Computed values

Compound  Space group  System  Method  Remark  Result
rhombohedral sodium stannate trihydrate  R-3  -  hybrid DFT (HSE06)  -  calculated least direct gap 5.62 eV
monoclinic Ba<sub>24</sub>BiSc<sub>23</sub>O<sub>60</sub>  Pm  -  DFT (r2SCAN)  -  volume 15.7 Å³/atom
CoNiAl2  P4/mmm  -  r2SCAN, from the Fermi surface  -  mean plasma frequency 6.12 eV
tetragonal Ba<sub>3</sub>Ru<sub>2</sub>O<sub>7</sub>  I4/mmm  -  DFT (r2SCAN)  the magnetic order is undecided  largest atomic moment 1.14 μB; magnetisation 0.28 T; size of the spin polarisation at Fermi level 77 %; lead of parallel spins over the best other order 1 meV per magnetic atom
monoclinic Cu<sub>16</sub>Cd<sub>7</sub>SnSi<sub>8</sub>S<sub>32</sub>  Cm  -  hybrid DFT (HSE06)  -  density 4.19 g/cm³; energy above competing phases 9 meV/atom
trigonal SnB<sub>2</sub>O<sub>3</sub>F<sub>2</sub>  P31m  -  r2SCAN+rVV10  -  formation energy -2.56 eV/atom
monoclinic CsKGeS<sub>2</sub>  C2/m  -  the RPA on formation and cohesion (on r2SCAN's orbitals)  -  formation energy by the RPA -1.01 eV per atom
monoclinic C<sub>4</sub>S<sub>6</sub>  P2<sub>1</sub>/c  -  hybrid DFT (HSE06)  -  calculated band gap 2.33 eV
Th2Hg  I4/mcm  (111) surface  DFT (r2SCAN)  -  surface energy 1.13 J/m2
monoclinic potassium trivanadate  P2<sub>1</sub>/m  -  DFT (r2SCAN)  -  formation energy -2.54 eV/atom
monoclinic WNi  P2<sub>1</sub>/m  (101) slab, no spin  DFT (r2SCAN)  -  work function 4.91 eV
monoclinic Cs<sub>2</sub>PtC<sub>2</sub>H<sub>2</sub>  C2/m  -  DFT (r2SCAN)  -  net magnetic moment 0.00 μB/atom
orthorhombic gadolinium oxycarbonate  Cmcm  -  hybrid DFT (HSE06)  -  calculated least direct gap 5.84 eV; calculated band gap with spin-orbit coupling 5.81 eV
orthorhombic zirconium(IV) nitride  -  yttrium at the zirconium position (Y<sub>Zr</sub>)  the study of a defect (r2SCAN, against HSE06's band edges)  -  defect's formation energy in mid-gap, under the growth that favours it 1.27 eV
Ni5Zn  Cmmm  -  DFT (r2SCAN)  -  bulk modulus 198 GPa
trigonal Ti<sub>3</sub>C<sub>2</sub>  P-3m1  (01-12) slab  DFT (r2SCAN)  -  work function 3.80 eV
hexagonal LaNiZn<sub>4</sub>  P-6m2  -  DFT (r2SCAN)  -  volume 16.9 Å³/atom
tetragonal AgCuZnSnTe<sub>4</sub>  I-4  neutral zinc vacancy (V<sub>Zn</sub>)  r2SCAN+rVV10  -  change of the net moment by a vacancy 0.00 μB
triclinic Sc<sub>3</sub>Zr<sub>4</sub>N<sub>8</sub>  P-1  -  DFT (r2SCAN)  -  bulk modulus 207 GPa
HfTi3N2  Amm2  -  DFT-PBEsol  -  density 7.57 g/cm³; energy above competing phases 27 meV/atom; states at Fermi level 0.47 per eV per atom
orthorhombic ZrCoGa  Imma  -  DFT (r2SCAN)  -  largest atomic moment 1.66 μB; magnetisation 0.00 T; size of the spin polarisation at Fermi level 0.00 %; lead of parallel spins over the best other order -17 meV per magnetic atom
orthorhombic Y<sub>7</sub>SbS<sub>5</sub>  Cmcm  -  DFT-PBEsol  -  shear modulus 40 GPa; Young's modulus 104 GPa
CsB3O5  P212121  -  DFT (r2SCAN)  -  bulk modulus 30 GPa
rhombohedral MgSn(BO<sub>3</sub>)<sub>2</sub>  R-3  -  hybrid DFT (HSE06)  -  calculated least direct gap 6.00 eV; calculated band gap with spin-orbit coupling 5.90 eV; density 4.51 g/cm³; energy above competing phases -6 meV/atom
monoclinic Ba<sub>2</sub>MgCl<sub>6</sub>  P2<sub>1</sub>/c  -  G0W0 with the Bethe-Salpeter equation (from r2SCAN)  -  calculated optical gap by G0W0 and the Bethe-Salpeter equation 7.89 eV; energy of the lowest direct exciton by G0W0 and the Bethe-Salpeter equation 7.89 eV; calculated binding energy of the exciton that the optical gap counts 0.65 eV
Ba2Bi3  Immm  -  r2SCAN+rVV10  -  net magnetic moment 0.00 μB/atom
β-magnesium chloride  -  (0001) slab  r2SCAN+rVV10  -  surface energy 0.10 J/m2
orthorhombic Mn<sub>5</sub>Fe<sub>5</sub>Si<sub>6</sub>  Amm2  -  DFT (r2SCAN)  -  elongation of the equilibrium shape 1.02; flatness of the equilibrium shape 1.09; mean surface energy of the equilibrium shape 1.989 J/m²; formation energy of a 5 nm particle -0.155 eV per atom; sphericity of the equilibrium shape 0.97
LiPd6Pb  P63/mmc  (20-21) surface  DFT (r2SCAN)  -  surface energy 1.22 J/m2
AuSn3Se2  I4/mmm  -  DFT (r2SCAN)  -  net magnetic moment 0.00 μB/atom
CaPt3O6  Cmmm  -  r2SCAN+rVV10  -  net magnetic moment 0.00 μB/atom
As2Se  P-3m1  -  r2SCAN+D4  -  bulk modulus 38 GPa